ordered Hf0.5Ti0.5TaGe [I4mm] / DFT-LDA / density of states within about 0.4 eV of the Fermi energy 0.567 states/eV per atom
NpAl2 [Fd-3m], Sr on the Np site, 12.5% Sr-doped / PBEsol+SOC / density of states within about 0.4 eV of the Fermi energy 1.627 states/eV per atom / total magnetization of the cell 25.67 Bohr magnetons / max. atomic spin moment m_s 3.408 Bohr magnetons / maximum magnitude of the site-projected orbital moment 2.959 Bohr magnetons
Ag2Cu [P3m1], Zn on the Ag site (site 3 of 6), 1/24 substitution / r²SCAN+SOC / density of states within about 0.4 eV of the Fermi energy 0.261 states/eV per atom
ScPdNiGa [F-43m] / WC / density of states within about 0.4 eV of the Fermi energy 0.593 states/eV per atom